Simulation summary

LAK on r2SCAN geometries gives a Zn atom (bonded to 4 O; 3.84 Å from the defect) at interstitial H (charge -1; as H on metal; nearest metals Ga at 1.7 Å, Zn at 1.8 Å, Zn at 2.1 Å, Zn at 3.3 Å and Ga at 3.7 Å) in amorphous InGaZnO4 of low density (5.53 g/cm³) (remark: such values missed their lab check; a learned potential made the glass; usually not the lowest form at this charge; includes a lasting rearrangement of the glass) a ⁶⁷Zn quadrupolar coupling constant C_Q of -26.6 MHz.